First-principles data

r²SCAN on HSE06 geometries gives C on O's site next to Fe on Ga's site in beta-Ga2O3 [C2/m] (charge +1, spin 2, on the Ga site with 6 O at a mean 2.00 Å and the O site with 3 Ga at a mean 1.87 Å, about Cs symmetry, nucleus: O with 3 Ga at 1.83 to 2.08 Å and 1 Fe at 2.10 Å, 2.1 Å from the atom with the most spin, mean of 2 alike) (remark: may be spin-contaminated) a ¹⁷O quadrupole coupling constant of -2.55 MHz and an atomic spin population (Voronoi partitioning) of 0.049 electrons. r²SCAN on HSE06 geometries predicts that silicon on the hafnium site adjacent to tantalum on the hafnium site in monoclinic HfO2 [No. 14] (charge 0, spin 1/2, about C1 symmetry, nucleus: O with 3 Hf at 2.06 to 2.14 Å, 2.72 Å from the atom with the most spin) has a ¹⁷O quadrupole coupling constant of -0.97 MHz and an atomic spin population (Voronoi partitioning) of 0.037 electrons. r²SCAN on HSE06 geometries gives arsenic on the silicon site adjacent to gallium on the silicon site in α-quartz SiO2 [No. 154] (charge +1, spin 1/2, about C1 symmetry, nucleus: O with 2 Si at 1.59 to 1.64 Å, 2.54 Å from the atom with the most spin) (remark: HSE06, which gave the structure, may spread the hole too far) a ¹⁷O quadrupole coupling constant of -4.74 MHz and an atomic spin population (Voronoi partitioning) of 0.072 electrons. r²SCAN on HSE06 geometries predicts that lanthanum on the hafnium site adjacent to interstitial hydrogen in HfZrO4 [No. 7] (polar orthorhombic phase, Hf and Zr in alternate (001) planes, charge +1, spin 1/2, about C1 symmetry, nucleus: O with 2 Hf at 2.04 to 2.14 Å and 1 Zr at 2.15 Å, 4.55 Å from the atom with the most spin) (remark: a lower, rearranged state exists) has a ¹⁷O quadrupole coupling constant of 1.27 MHz and an atomic spin population (Voronoi partitioning) of 0.029 electrons. r²SCAN on HSE06 geometries gives zinc on the aluminum site adjacent to interstitial hydrogen in α-Al2O3 (charge +1, spin 1/2, about C1 symmetry, nucleus: O with 4 Al at 1.88 to 2.04 Å, 2.45 Å from the atom with the most spin) a ¹⁷O quadrupole coupling constant of -1.35 MHz and an atomic spin population (Voronoi partitioning) of 0.179 electrons. r²SCAN on HSE06 geometries gives nitrogen on the phosphorus site adjacent to oxygen on the phosphorus site in zinc blende InP (charge 0, spin 1/2, about Cs symmetry, nucleus: O with 3 In at 2.19 to 2.20 Å, part of the defect, 3.15 Å from the atom with the most spin) a ¹⁷O quadrupole coupling constant of 5.41 MHz and an atomic spin population (Voronoi partitioning) of 0.076 electrons. r²SCAN on HSE06 geometries predicts that osmium on the germanium site in rutile GeO2 (charge 0, spin 1, about D2h symmetry, nucleus: O with 3 Ge at 1.88 to 1.91 Å, 3.93 Å from the atom with the most spin, mean of 8 alike) has a ¹⁷O quadrupole coupling constant of 7.82 MHz and an atomic spin population (Voronoi partitioning) of 0.003 electrons. r²SCAN on HSE06 geometries gives silicon on the lanthanum site adjacent to an oxygen interstitial in hexagonal La2O3 [No. 164] (charge 0, spin 1/2, about C1 symmetry, nucleus: O with 1 Si at 1.65 Å and 3 La at 2.59 to 3.15 Å, part of the defect, 2.2 Å from the atom with the most spin) (remark: this charge is never the stable one) a ¹⁷O quadrupole coupling constant of -5.72 MHz and an atomic spin population (Voronoi partitioning) of 0.405 electrons. r²SCAN on HSE06 geometries predicts that rhenium on the tin site in tetragonal rutile SnO2 (charge +2, spin 1/2, about D2h symmetry, nucleus: O with 3 Sn at 2.05 to 2.10 Å, 3.78 Å from the atom with the most spin, mean of 4 alike) has a ¹⁷O quadrupole coupling constant of 6.61 MHz and an atomic spin population (Voronoi partitioning) of 0.012 electrons. DD-PBE0 on HSE06 geometries predicts that P on Si's site next to Ti on Hf's site in HfSiO4 [I41/amd] (charge -2, spin 1/2, about C1 symmetry, nucleus: O with 1 Si at 1.62 Å, 1 Ti at 2.05 Å and 1 Hf at 2.21 Å, 2.05 Å from the atom with the most spin) (remark: the sign means little, as η is near 1) has a ¹⁷O quadrupole coupling constant of 2.56 MHz. HSE06 gives aluminum on the titanium site adjacent to interstitial hydrogen in rutile (TiO2) (charge +1, spin 1/2, about C1 symmetry, nucleus: O with 3 Ti at 1.90 to 2.12 Å, 2.73 Å from the atom with the most spin) (remark: the sign means little, as η is near 1) a ¹⁷O quadrupole coupling constant of -1.59 MHz and a quadrupolar asymmetry parameter ηQ of 0.92. r²SCAN on HSE06 geometries gives silicon on the zirconium site adjacent to a missing oxygen atom in monoclinic ZrO2 [No. 14] (charge +1, spin 1/2, on the O site with 3 Zr at a mean 2.09 Å, about C1 symmetry, nucleus: O with 1 Si at 1.68 Å and 2 Zr at 2.20 to 2.24 Å, 3.78 Å from the atom with the most spin) (remark: this charge is never the stable one) a ¹⁷O quadrupole coupling constant of -4.07 MHz and an atomic spin population (Voronoi partitioning) of 0.017 electrons.